Computed values

Os2Al3 (I4/mmm, tetragonal), off-stoichiometric, +0.2 at.% Os | PBEsol + transition-state theory with r2SCAN vibrations (remark: the same calculation in r2SCAN missed its lab check on diffusion in compounds; uses lower magnetic states in which it wasn't relaxed; a lower path may exist) | activation energy for net-transport (non-tracer) diffusion of Os in the basal plane at 300 °C 2.59 eV | log10 of the mass-transport (not tracer) diffusion coefficient of Os in cm²/s at 100 °C in the basal plane -38.9 | log10 of the mass-transport (not tracer) diffusion coefficient of Os in cm²/s at 300 °C in the basal plane -26.7 | log10 of the mass-transport (not tracer) diffusion coefficient of Os in cm²/s at 400 °C in the basal plane -23.4